monoclinic Ag2InGa4 [C2/m, monoclinic] / PET-MAD-S 1.6 (machine-learned potential) / E_f 0.09 eV/atom
cubic ScCu4Sn [F-43m, cubic] / LDA (remark: doubtful: it includes the strain energy of another functional's geometry) / E_f -0.22 eV/atom
cubic Pb6SiO8 [F-43m, cubic] / HSE06 / E_f -1.49 eV/atom
hexagonal TiNi3Si2 [P-6m2, hexagonal] / RPA@PBEsol (remark: doubtful: it includes the strain energy of another functional's geometry) / E_f -0.20 eV/atom
C10H12N2O4 [P-1] / HSE06+D3(BJ) (remark: doubtful: it includes the strain energy of another functional's geometry) / E_f -0.41 eV/atom
rhombohedral CdPb3Se2Te2 [R3m, rhombohedral] / PBEsol / E_f -0.42 eV/atom
monoclinic W2MoAl7Co [Cm, monoclinic] / PET-OMat-S (machine-learned potential) / E_f -0.16 eV/atom
MgPb3S2Se2 [R-3m] / r²SCAN+rVV10 (remark: doubtful: it includes the strain energy of another functional's geometry) / E_f -0.89 eV/atom
monoclinic Ni7Zn3 [C2/m, monoclinic] / PBEsol / E_f -0.15 eV/atom
tetragonal YbIrIn5 [P4/mmm, tetragonal] / PBEsol / E_f -0.38 eV/atom
C2H6Mg [P21/c] / optB88-vdW (remark: doubtful: it includes the strain energy of another functional's geometry) / E_f -0.13 eV/atom
monoclinic Pd8Sn2Bi [C2/m, monoclinic] / PBEsol / E_f -0.41 eV/atom